Task: estimate the PBEsol result for rhombohedral La1 Ni1 Si2(11-20) (R-3m, #166) (3.9 Å thick).
Answer: work function Φ 3.93 eV

Q: What does HSE06 give for orthorhombic Co3 Si1(001) (Cmcm, #63) (7.3 Å thick) (remark: doubtful: the cells may be in different spin or electronic states, so their differences needn't come from the stated change)?
A: The work function Φ is 4.50 eV.

Task: estimate the optB88-vdW result for a thin (110)-oriented layer of Co1 Pd1 Ti1 Zr1 (thickness: approx. 8 Å, indexing: ordered cell).
Answer: work function Φ 3.61 eV

Task: estimate the r2SCAN result for tetragonal La1 Si1 Zn1(110) (I4_1md, #109) (6.0 Å thick).
Answer: work function Φ 3.38 eV

Task: estimate the HSE06 result for tetragonal Al2 Ca1 Zn4(101) (I4/mmm, #139) (4.1 Å thick).
Answer: work function Φ 4.43 eV

Q: What does PBEsol give for tetragonal Pb3 S1 Se4 Sn2(100) (I4/mmm, #139) (6.4 Å thick)?
A: The work function Φ is 4.11 eV.

Q: What does PBEsol give for the (11-20) surface of SrPdP (P-6m2) (10.2 Å film)?
A: The work function Φ is 3.58 eV.

Q: What does r2SCAN give for the (100) surface of VCoPtPd (I-4m2) (3.7 Å film) (remark: doubtful)?
A: The work function Φ is 4.94 eV.

Task: estimate the PBEsol result for tetragonal Ag1 Au1 Pd1 Y1(100) (I-4m2, #119) (4.2 Å thick).
Answer: work function Φ 4.06 eV

Q: What does r²SCAN-L give for tetragonal Ca1 Ge1 Ir2 Si1(100) (P4/nmm, #129) (8.3 Å thick)?
A: The work function Φ is 4.06 eV.

Task: estimate the HSE06 result for tetragonal Ga2 Mg1(110) (I4/mmm, #139) (4.3 Å thick).
Answer: work function Φ 4.15 eV

Q: What does PBEsol give for monoclinic Ca2 O8 Ru3(110) (C2/m, #12) (14.9 Å thick) (remark: doubtful)?
A: The work function Φ is 4.40 eV.

Task: estimate the PBEsol result for the (110) surface of NpTe (Pm-3m) (13.1 Å film).
Answer: work function Φ 3.33 eV

Q: What does MS1 give for the point defect As_S (site 2 of 3) in a sheet of Mo1 S3 Se1 W1 (8.33% As-doped) (remark: doubtful)?
A: The work function Φ is 5.54 eV.

Task: estimate the PBEsol result for orthorhombic Rh2 Ta1(010) (Cmmm, #65) (6.0 Å thick).
Answer: work function Φ 4.84 eV

Q: What does SOGGA give for orthorhombic La1 Rh1 Si2(001) (Cmcm, #63) (6.3 Å thick)?
A: The work function Φ is 3.80 eV.

Q: What does HSE06 give for the (100) surface of Co2PtNi3Al6 (P2/m) (6.1 Å film)?
A: The work function Φ is 4.79 eV.

Task: estimate the r2SCAN result for the (110) surface of Ir3InAl2 (P4/mmm) (6.3 Å film).
Answer: work function Φ 4.90 eV

Task: estimate the r2SCAN result for rhombohedral Ga1 Hf2 N1(11-20) (R-3m, #166) (6.4 Å thick).
Answer: work function Φ 3.36 eV

Task: estimate the optB86b-vdW result for trigonal Rh2 Ru1(11-20) (P-3m1, #164) (5.3 Å thick).
Answer: work function Φ 4.91 eV

Q: What does PBEsol give for the (11-20) surface of BaPdSbO6 (P312) (7.9 Å film)?
A: The work function Φ is 6.49 eV.

Task: estimate the PBEsol result for rhombohedral Ga1 La1 Pd2(10-10) (R-3m, #166) (7.6 Å thick).
Answer: work function Φ 3.36 eV

Q: What does PBEsol give for hexagonal Ga1 N2 P1 Zr4(11-20) (P-6m2, #187) (5.0 Å thick)?
A: The work function Φ is 3.50 eV.

Q: What does rMS-RPBEl give for tetragonal Co1 Cu1 La1 P2(100) (I-4m2, #119) (5.9 Å thick)?
A: The work function Φ is 3.67 eV.